Calculated properties

According to PBE0-D3(BJ)/SMD//B3LYP-D4, the aqueous cleavage of the Hf-O bond of Hf(OH)3-OZr(OH)3 (a cluster model of doped or mixed HfO2) by F⁻ (extra explicit waters: 3, etchant: 1 M, path: new group binds to the metal first) (remark: this method missed its lab check; the metal has fewer neighbors than in many solids, so may react far more easily than its film; the metal may hold too few waters; ωB97M-V's barriers on metals are below measured ones; forms with a further bridge, which can be much lower, were left out) has a largest free energy barrier at 25 °C measured from the reactants or any preceding minimum of 54.5 kJ/mol and a log10 of the Eyring rate constant per bond (s⁻¹) at 25 °C and 1 M etchant of 3.2.
At the r2SCAN + spin-orbit coupling + Boltzmann transport with a constant mean free path level, Rb2Au3 [Immm] (r2SCAN-relaxed structure, a < b < c) (remark: not checked against measurements) shows an orbital contribution to the transverse MR ratio (3-axis avg., B·λ = 100 T·nm) of 0.90 %, an orbital contribution to the transverse MR ratio (3-axis avg., B·λ = 1000 T·nm) of 22 %, a longitudinal Lorentz-force magnetoresistance Δρ/ρ_0 (three-axis mean, B × mean free path = 100 T nm) of 0.39 % and a longitudinal Lorentz-force magnetoresistance Δρ/ρ_0 (three-axis mean, B × mean free path = 1000 T nm) of 8.2 %.
According to GGA-PBEsol, Cu [Fm-3m] (pure shear stress on the (110) plane in the [001] direction) (remark: the same calculation in r2SCAN missed its lab check; in r2SCAN an instability sets in before the peak) has an ideal shear strength (first maximum of the true stress) of 16.9 GPa.
At the RPBE//r2SCAN+rVV10 level, the reaction PC4H11O3* + PC4H10O3* → P2C8H19O5* + H2O* at a full inhibitor layer of butylphosphonic acid (bound by BuPO3H2 → PC4H10O3* + ½ H2; 5.7 per nm²) on clean ruthenium (0001) surface (slab cell with a surface area of 1.57 nm²) (remark: r2SCAN+rVV10 missed its lab check on layers' densities and losses; a lower path may exist; other bonds change too) shows an activation energy of 1.92 eV.
At the r2SCAN with HSE06 band edges level, substitutional Pd on the Si site (PdSi) in α-quartz SiO2 (remark: not converged with the cell's size; less sure for a partly filled d or f shell; a charge may not be stable; the carriers may be the host's own; the host's gap may be too narrow) shows a (1+/2+) charge transition level above the VBM of 0.13 eV and a (1+/2+) charge transition level below the CBM of 7.67 eV.
At the r²SCAN level, Mo at an interstitial site (Mo_i) in baddeleyite-type HfO2 (in the energetically most favorable arrangement on its migration route) (remark: a rival form or path lies close; not checked against measurements) shows a relaxation volume for q = +2, E_F at the VBM of 8.1 Å^3 and a trace of the relaxation volume tensor for q = +2, E_F at the CBM of 9.8 Å^3.
At the scalar-relativistic LDA level, the Rh–In pair (neutral atoms, isolated) (zero of energy at infinitely separated atoms, lowest electronic state obtained) (remark: not checked against measurements) shows a V(r = 0.35 Å) of 8563.4 eV, a V(r = 0.4 Å) of 5880.0 eV, a V(r = 0.45 Å) of 4223.5 eV, a V(r = 0.5 Å) of 3133.8 eV, a V(r = 0.6 Å) of 1786.5 eV and a V(r = 0.7 Å) of 1017.4 eV.
According to ωB97M-V//ωB97X-D3(BJ), the splitting of a free ReO3 molecule into neutral ReO2 and O fragments (remark: not checked against measurements) has a ΔE_diss(0 K) of 6.37 eV.
According to r²SCAN, an In atom (neighbours O at 2.10, 2.12, 2.13, 2.20 and 2.23 Å; nearest metal Zn at 2.87 Å; 2.47 Å from the defect) at interstitial H (charge +1; as a hydroxyl; nearest metals In at 2.5 Å, Zn at 2.6 Å, In at 2.8 Å, In at 2.8 Å and Zn at 2.8 Å) in amorphous 3:1:1 indium-gallium-zinc oxide (remark: such values missed their lab check, which had only other elements; a learned potential made the glass; includes a lasting rearrangement of the glass) has an indium-115 quadrupolar coupling C_Q of 314 MHz and an electric field gradient asymmetry parameter of 0.34.
At the r²SCAN level, O vacancy near the amorphous HfO2/amorphous Al2O3 interface (1.0 Å from interface 2 in a-Al2O3, coordinated by 2 Al and 1 Hf, E_F at the a-HfO2 VBM, chemical potential referenced to O2 molecules) (remark: one site in one model; not checked against measurements) shows a ΔH_f (q = +1) of 3.85 eV and a ΔH_f (q = 0) of 6.52 eV.
At the r2SCAN+rVV10 level, Gd-doped m-HfO2 (P21/c), 6.25 cat% Gd, with 1.56% compensating O vacancies (unstressed, disorder represented by a single Hf30Gd2O63 quasirandom cell) shows an effective coordination number of Gd of 6.8, a d_mean(Gd), bond length of 2.290 angstrom, an effective coordination number of Hf of 6.6, a d_mean(Hf), bond length of 2.123 angstrom, an effective coordination number of O of 3.4 and a d_mean(O), bond length of 2.130 angstrom.
According to scalar-relativistic CCSD(T), the Sr–Tc pair (neutral atoms, isolated) (zero of energy at infinitely separated atoms, lowest electronic state obtained) (remark: not checked against measurements; less sure, as one determinant describes the pair poorly) has a V(r = 2 Å) of 1.744 eV and a V(r = 2.2 Å) of 0.546 eV.
At the CCSD(T)//ωB97X-D3(BJ) level, the gas-phase dissociative ionization e⁻ + BMeI → BI + CH3⁺ + 2 e⁻ (remark: not checked against measurements) shows a 0 K thermochemical threshold energy of 12.65 eV.
At the rev-vdW-DF2 level, the reaction Mo(C6H6)(CO)3* → Mo(cyclo[CCHCHCHCHCH])(CO)3* + H* on Mo(110) (remark: this method puts whole depositions too far uphill) shows a ΔE_rxn (species adsorbed separately) of -0.20 eV.
At the transition-state theory on optB88-vdW//r2SCAN+rVV10 level, the reaction Ru(EtCp)2 → C14H17Ru* + H* (by C-H scission, on the surface's metal atoms; Ru(EtCp)2 = bis(ethylcyclopentadienyl)ruthenium) at a full inhibitor layer of isopropanol (bound by iPrOH → C3H7O* + ½ H2; 5.0 per nm²), less one molecule per cell, on bare (100) face of TiN (A = 1.78 nm², P = 10 Pa) (remark: not checked against measurements; assumes that the H is carried off; with estimated vibrations) shows a log10 of the site-normalised net rate (s⁻¹) at 150 °C, parallel reactions not considered of -14.9, a log10 of the site-normalised net rate (s⁻¹) at 250 °C, parallel reactions not considered of -12.2 and a log10 of the site-normalised net rate (s⁻¹) at 350 °C, parallel reactions not considered of -10.4.
At the r²SCAN level, an O vacancy close to the o-Hf0.5Zr0.5O2(100)/a-SiO2 heterointerface (2-coordinated site (all Si) in amorphous SiO2, 5.8 Å away from interface 2) (remark: one site in one model; the same calculation in HSE06 missed its lab check) shows a U_eff (q = +1) of -0.21 eV.
At the B3LYP-D4/C-PCM level, the third transition state in the aqueous cleavage of the Si-N bond of Si(OH)-NH at a corner of the cage Si4(NH)6, whose other corners bear H (a cluster model of silicon nitride) by water (helped by H3PO4) (3 further explicit waters, etchant at 1 mol/L, associative path; at this point: Si-O forms) shows a Si–N_LG distance (LG: leaving group) of 1.886 angstrom, a magnitude of the imaginary wavenumber of 70 cm-1, a d(Si–O) of the forming bond of 2.828 angstrom and an angle θ between the incipient bond and the bond to the leaving group (LG) of 172 degrees.
According to PBEsol (partly with r2SCAN force constants) + T-matrix and Boltzmann transport, substitutional Ni on the Mg site (NiMg) in MgO (defect conc. 1E20/cm³, zero charge, 2 unpaired e⁻) (remark: the same calculation in r2SCAN missed its lab check; leaves out scattering by the defect's spin or reorientation) has a lattice contribution to the thermal conductivity at 200 K of 68.3 W/m·K, a lattice contribution to the thermal conductivity at 400 K of 34.1 W/m·K and a lattice contribution to the thermal conductivity at 600 K of 21.9 W/m·K.
At the rev-vdW-DF2 level, the reaction SiH3CH3* → SiH2CH3* + H* on Si-terminated C49-TiSi2(021) (axes a < c < b) (remark: this method missed its lab check; DFT didn't follow the whole path) shows an E_a from the adsorbed reactant of 0.06 eV and an apparent activation energy relative to the gas-phase reactant of -0.28 eV.
According to r2SCAN + spin-orbit coupling, CaRu2As2 [I4/mmm] (r2SCAN-relaxed structure) has an a-axis ρ₀λ figure of merit in the constant-mean-free-path approximation of 25.4 ×10⁻¹⁶ Ω m², a ρλ along the c axis at constant λ of 15.5 ×10⁻¹⁶ Ω m² and a resistivity times electron mean free path (same λ for all states, from the directional mean of the conductivity) of 21.0 ×10⁻¹⁶ Ω m².
At the r2SCAN+rVV10//rev-vdW-DF2 level, Ir(EtCp) adsorbed on Ir(111) (remark: the same calculation in rev-vdW-DF2 missed its lab check) shows an E_form (ref. Ir(s), CH4(g), H2(g)) of 6.41 eV.
At the B2GP-PLYP-D3(BJ)//ωB97X-D3(BJ) level, the gas-phase dissociative electron attachment e⁻ + MoH2Cl2 → MoH2Cl + Cl⁻ (remark: not checked against measurements) shows a 0 K thermochemical threshold energy of 0.52 eV.
According to GGA-PBEsol, w-Zn0.67Mg0.33O:Sr with Sr at 4.17% of cation sites (fully relaxed, single Zn30Mg16Sr2O48 SQS, single domain) (remark: not checked against measurements) has a piezoelectric constant e33 of 1.45 C/m2, a piezoelectric constant e31 of -0.62 C/m2, a piezoelectric constant e15 of -0.46 C/m2 and a clamped-film piezoelectric coefficient e31,f of -1.46 C/m2.
According to r2SCAN-D4//ωB97X-D3(BJ), dissociative electron capture by gaseous YI3 to give YI2⁻ and atomic iodine (remark: not checked against measurements) has a 0 K thermochemical threshold energy of 2.52 eV.
According to harmonic transition-state theory on RPBE//rev-vdW-DF2, the reaction Mo((CH3)3CN)2(N(CH3)2)2* → Mo((CH3)3CN)2(N(CH3)2)* + N(CH3)2* on Si-terminated hexagonal MoSi2(10-11) (remark: the reactant is unbound in this method, so this means little) has a log10 k_f(200 °C) in s⁻¹ of 13.0, a log10 k_f(300 °C) in s⁻¹ of 13.1 and a log10 k_f(400 °C) in s⁻¹ of 13.1.
According to transition-state theory on rev-vdW-DF2//r2SCAN+rVV10, the reaction O-H* + HfCl4 → O-HfCl3* + HCl at a full inhibitor layer of butylphosphonic acid (bound by BuPO3H2 + OH* → PC4H10O3* + H2O; 5.4 per nm²) on a-Al2O3 with an OH site density of 7.2 sites/nm² (A = 1.11 nm², P = 10 Pa) (remark: not checked against measurements; from a constrained structure, not a true saddle; one patch of a glass that a learned potential made; the final products' energy is unknown; the reference layer relaxed to a lower form; the slab has a lower form; with estimated vibrations) has a log10 of the site-normalised net rate (s⁻¹) at 150 °C, parallel reactions not considered of -76.9, a log10 of the site-normalised net rate (s⁻¹) at 250 °C, parallel reactions not considered of -62.2 and a log10 of the site-normalised net rate (s⁻¹) at 350 °C, parallel reactions not considered of -52.2.
At the optB88-vdW//r2SCAN+rVV10 level, the reaction HfCl4 → HfCl3* + Cl* at a full inhibitor layer of ethanethiol (bound by EtSH → C2H5S* + ½ H2; 6.1 per nm²) on clean tungsten (110) surface (slab cell with a surface area of 1.48 nm²) (remark: not checked against measurements; an unconfirmed saddle; other bonds change too; the inhibitors move aside, over an unknown barrier) shows a transition-state level, with the zero of energy at the separated reactants of -0.67 eV and a change in transition-state energy on inhibition, inhibited minus uninhibited, most favourable site on each surface of 1.78 eV.
At the r2SCAN+rVV10 level, Ru lattice-matched in-plane to an Pd(100) substrate (1 ML film) (remark: the slab's magnetism may be an artefact) shows a workfunction of 4.71 eV, a shortest bond from the contact layer to a substrate Pd atom of 2.72 angstrom, a net atomic charge from Bader analysis, per first-layer atom of 0.12 e, an abs(μ_spin) per atom (Hirshfeld, top layer) of 2.21 μ_B and a d-band center of the topmost atomic layer (E_F = 0) of -1.18 eV.
According to RPBE//rev-vdW-DF2, SiH3N(CH3)2 surface species on a NiSi2(111) slab with silicon termination (remark: the same calculation in rev-vdW-DF2 missed its lab check) has an adsorbate binding energy (negative = attractive) of 0.16 eV and an E_form using CH4, NH3, SiH4 and H2 gases as references of 2.29 eV.
At the r2SCAN+rVV10 level, w-ZnO:Sr with Sr at 4.17% of cation sites (unstressed, disorder represented by a single Zn46Sr2O48 quasirandom cell) shows an effective coordination number of Zn of 4.0, a d_mean(Zn), bond length of 1.970 angstrom, an effective coordination number of Sr of 4.0, a d_mean(Sr), bond length of 2.331 angstrom, an effective coordination number of O of 3.9 and a d_mean(O), bond length of 1.973 angstrom.
According to HSE06-D3(BJ) on r2SCAN+rVV10 geometries, antiparallel bilayer SnSe2 sliding from AbC AcB to AbC BaC stacking (compressive normal stress of 4 GPa across the layers, letters run bottom to top, capital letters denote anions) (remark: not checked against measurements) has a change in the electrostatic potential step (top vacuum minus bottom vacuum) of -100.7 mV and a switchable 2D polarization (half the absolute change in out-of-plane dipole moment per unit area) of 0.446 pC/m.
According to RPBE//rev-vdW-DF2, Al(Me-amd)(C2H5) adsorbed on Al/Ir-terminated IrAl(110) (Me-amd: N,N'-dimethylacetamidinate) (remark: the same calculation in rev-vdW-DF2 missed its lab check) has a formation energy relative to Al(s), CH4(g), NH3(g) and H2(g) of 5.35 eV.